First-principles data

bare W(110), C atom (in C5H7CuO2; bonded to H and 2 C, and to 2 W of the surface) of the adsorbed product of the step Cu(acac)2 → Cu(acac)* + acac*, coverage 0.88 per nm² by r²SCAN on r²SCAN+rVV10 geometries (remark: the product may have lower forms) → C Bader charge (ground state) -0.38 e, C Bader charge (core-hole state, incl. hole charge) -1.13 e, Bader electron gain ΔN of the adsorbate in response to core ionization (overestimates the transferred charge) 0.81
hydroxylated monoclinic HfO2(001), with 7.6 bridging OH per nm², C atom (bonded to O and 2 C) of intact adsorbed hexafluoroacetylacetone (enol), coverage 0.95 per nm² by r²SCAN on r²SCAN+rVV10 geometries (remark: at best metastable, as a reacted form is lower) → C Bader charge (ground state) 0.63 e, C Bader charge (core-hole state, incl. hole charge) -0.47 e, Bader electron gain ΔN of the adsorbate in response to core ionization (overestimates the transferred charge) 0.22
uncovered (111) face of iridium, C atom (in C11H10Co2O5; bonded to H, C and 2 Co) of the adsorbed product of the step CCTBA → CO* + C11H10Co2O5* (CCTBA dissociates at its Co-C bond), coverage 0.98 × 10¹⁴ cm⁻² by r²SCAN on r²SCAN+rVV10 geometries (remark: the product may have lower forms; a charge-transfer final state, so the main line may lie higher) → C Bader charge (core-hole state, incl. hole charge) -1.23 e, Bader electron gain ΔN of the adsorbate in response to core ionization (overestimates the transferred charge) 0.92
bare (0001) face of beta-Si3N4, C atom (in C2H5Ga; bonded to 3 H and C) of reacted GaEt3 (split into C2H5Ga (on N) and 2 × C2H5 (on Si)), coverage 0.67 × 10¹⁴ cm⁻² by r²SCAN on r²SCAN+rVV10 geometries (remark: the surface is metastable, as it has a lower form; other products may be lower) → C Bader charge (ground state) -0.09 e, C Bader charge (core-hole state, incl. hole charge) -1.08 e, Bader electron gain ΔN of the adsorbate in response to core ionization (overestimates the transferred charge) 0.25
bare Pd(111), C atom (bonded to 3 H and C) of intact adsorbed acetic acid, coverage 0.95 per nm² by r²SCAN on r²SCAN+rVV10 geometries → C Bader charge (ground state) 0.01 e
uncovered (111) face of aluminum, C atom (bonded to 2 F, and to 2 Al of the surface) of intact adsorbed CF2, coverage 0.91 × 10¹⁴ cm⁻² by r²SCAN on r²SCAN+rVV10 geometries (remark: at best metastable, as a reacted form is lower) → C Bader charge (ground state) 0.03 e, C Bader charge (core-hole state, incl. hole charge) -0.24 e, Bader electron gain ΔN of the adsorbate in response to core ionization (overestimates the transferred charge) 0.69
α-cristobalite SiO2(101) with 4.9 single silanols per nm², C atom (bonded to H, N and 2 C; one of 4 alike) of intact adsorbed bis(N,N'-diisopropylacetamidinato)magnesium, coverage 0.61 per nm² by r²SCAN on r²SCAN+rVV10 geometries (remark: at best metastable, as a reacted form is lower) → C Bader charge (ground state) 0.47 e, C Bader charge (core-hole state, incl. hole charge) -0.69 e, Bader electron gain ΔN of the adsorbate in response to core ionization (overestimates the transferred charge) 0.07, initial-state C 1s CLS range over like atoms (max − min) 0.15 eV
bare Ge(100), with buckled dimers (p(2×2)), C atom (bonded to 2 H, C and S) of intact adsorbed BuSH, coverage 0.78 per nm² by r²SCAN on r²SCAN+rVV10 geometries → C Bader charge (ground state) -0.17 e
uncovered (111) face of gold, C atom (in C3H9Si; bonded to 3 H and Si; one of 3 alike) of the adsorbed product of the step SiMe3(NMe2) → SiMe3* + NMe2*, coverage 0.86 × 10¹⁴ cm⁻² by r²SCAN on r²SCAN+rVV10 geometries (remark: the real surface's full reconstruction is left out; the product may have lower forms) → C Bader charge (ground state) -0.73 e, C Bader charge (core-hole state, incl. hole charge) -1.41 e, Bader electron gain ΔN of the adsorbate in response to core ionization (overestimates the transferred charge) 0.58
bare cubic TaN(100), distorted, C atom (bonded to H, 2 C and Mg; one of 4 alike) of intact adsorbed MgCp2, coverage 0.65 per nm² by r²SCAN on r²SCAN+rVV10 geometries (remark: the thin slab distorts; the surface is metastable, as it has a lower form; partly dissociated, with a bond stretched by over 18%) → C Bader charge (ground state) -0.23 e, C Bader charge (core-hole state, incl. hole charge) -1.32 e, Bader electron gain ΔN of the adsorbate in response to core ionization (overestimates the transferred charge) 0.67, initial-state C 1s CLS range over like atoms (max − min) 0.09 eV
amorphous Al2O3 with 7.2 OH per nm², C atom (bonded to 3 H and C; one of 2 alike) of intact adsorbed Hf(MeCp)2Me(OMe), coverage 0.45 per nm² by r²SCAN on r²SCAN+rVV10 geometries (remark: one small patch, and a learned potential made the glass; the surface is metastable, as it has a lower form; a bond of the surface opens) → C Bader charge (ground state) 0.04 e, C Bader charge (core-hole state, incl. hole charge) -1.12 e, Bader electron gain ΔN of the adsorbate in response to core ionization (overestimates the transferred charge) 0.07, initial-state C 1s CLS range over like atoms (max − min) 0.21 eV
(0001) surface of ruthenium with every fcc hollow occupied by one hydrogen atom, C atom (in C12H33HfN4, which has no bond to the surface; bonded to 2 H, N and C; C-N 1.50 Å, C-C 1.51 Å; one of 3 alike) of reacted Hf(NEtMe)4 (turned into C12H33HfN4 (with H from the slab, with no bond to the surface)), coverage 0.63 × 10¹⁴ cm⁻² by r²SCAN on r²SCAN+rVV10 geometries (remark: other products may be lower; the hole is probably overscreened in this small cell) → C Bader charge (core-hole state, incl. hole charge) -0.78 e, Bader electron gain ΔN of the adsorbate in response to core ionization (overestimates the transferred charge) 0.30